We ran DFT (PBE) on a neutral Mg-on-Au antisite in MgBe4Au3 [R3] (32-atom cell) and found that its density of states within about 0.4 eV of the Fermi level is 0.229 states/eV per atom.